- Ca2FeTa2O8 in C2/c: r²SCAN+U CBM effective mass 4.30 mₑ
- BaRh2IrGa4 in R-3m: r2SCAN meta-GGA DOS at the Fermi level (SOC included) 0.42 per eV per atom
- Li5CeTe4 in Immm: r²SCAN+rVV10 Li–Te nearest-neighbor distance 2.77 angstrom, Ce–Te nearest-neighbor distance 3.15 angstrom
- RhTi4S8 in C2/m: r2SCAN meta-GGA ⟨V_Bader⟩(Rh) 14.4 Å^3, ⟨V_Bader⟩(Ti) 8.9 Å^3, ⟨V_Bader⟩(S) 22.6 Å^3